DFT results

According to r2SCAN, CoCr9B6 in I4/m, no. 87 has an elastic stiffness constant C16 of 17.6 GPa.

At the r2SCAN+rVV10 level, KNaZrS3 in C2/c shows a Zr–S nearest-neighbor distance of 2.37 Å, a Na–S nearest-neighbor distance of 2.68 Å and a K–S nearest-neighbor distance of 3.39 Å.